| Compound | Space group | System | Method | Lattice contribution to the thermal conductivity along a within one grain of size 100 nm [W/(m·K)] | κ_L ∥ b (within one 100 nm grain) [W/(m·K)] | κ_L ∥ c (within one 100 nm grain) [W/(m·K)] |
|---|---|---|---|---|---|---|
| tetragonal Bi2Ni4Hf3Sb2 | I-42m | T/K = 300 | r2SCAN | 3.9 | 3.9 | 3.7 |
| jeremejevite Al6B5O15F3 | - | T/K = 600 | r2SCAN | 4.4 | 4.4 | 8.5 |
| orthorhombic HgLiCsS2 | Cmme | T/K = 300 | r²SCAN+rVV10 | 1.4 | 0.64 | 0.98 |
| La(CN2)F | P21/m | at 300 K | r2SCAN | 2.4 | 2.8 | 2.4 |
| CsCeCuS3 | Cmcm | at 600 K | r²SCAN+rVV10 | 1.3 | 0.45 | 1.2 |
| monoclinic Al2Sr3P4 | C2/c | T/K = 600 | r2SCAN | 1.0 | 1.1 | 0.94 |
| Ga2O3 | Pbcn | at 300 K | r2SCAN | 6.5 | 6.8 | 6.5 |
| monoclinic LaTiP2O8 | C2 | T/K = 600 | r²SCAN+U | 1.5 | 1.9 | 1.4 |